Compound & Case & Method & Remark & Energy to desorb the etch product [eV] \\
\hline
GaF$_3$(01-12) surface with one added formula unit of GaF$_3$ & reaction Ga(NMe2)* + 2 F* → GaF2(NMe2)(g) at the added Ga atom (originally bonded to 6 F), in-plane supercell area: 2.01 nm2 & HSE06-D3(BJ)//r²SCAN+rVV10 & not checked against measurements; a state may be metastable & 3.07 \\
MnCl2(10-14) & reaction Mn(CF3COO)* + Cl* → Mn vacancy + MnCl(CF3COO)(g) at a top Mn atom (originally bonded to 5 Cl), 1.58 nm² cell & r²SCAN+rVV10 & not checked against measurements & 2.95 \\
fluorinated monoclinic HfO$_2$(-111) surface at a F coverage of 18.3 nm⁻² & reaction Hf(acnac)3* + F* → Hf vacancy + HfF(acnac)3(g) (acnac = 4-iminopent-2-en-2-olate) at a top Hf atom (originally bonded to 6 F; already out on the surface, 6.3 Å from its lattice site), 1.31 nm² cell of a rebuilt version of the surface & RPBE//r²SCAN+rVV10 & not checked against measurements; crowded by its periodic images; includes a rearrangement of the surface; the surface has many rebuilt forms, and lower ones may exist; the surface is metastable, as it has a lower form & -0.40 \\
β-ZrF$_4$(100) bearing one additional ZrF$_4$ unit & reaction Zr(dmae)2* + 2 F* → ZrF2(dmae)2(g) (dmae = 2-dimethylaminoethoxide) at the added Zr atom (originally bonded to 6 F), in-plane supercell area: 1.54 nm2 & rev-vdW-DF2//r²SCAN+rVV10 & not checked against measurements & 2.69 \\
ScF3(100) at its fivefold site & reaction Sc(acnac)* + 2 F* → Sc vacancy + ScF2(acnac)(g) (acnac = 4-iminopent-2-en-2-olate) at a top Sc atom (originally bonded to 5 F), 1.62 nm² cell & RPBE//r²SCAN+rVV10 & not checked against measurements; includes a rearrangement of the surface; the vacancy's form may be peculiar to r2SCAN+rVV10 & 3.81 \\
LaCl3(10-10) & reaction La(NMe3)* + 3 Cl* → La vacancy + LaCl3(NMe3)(g) at a top La atom (originally bonded to 8 Cl), 1.96 nm² cell & rev-vdW-DF2//r²SCAN+rVV10 & not checked against measurements & 4.02 \\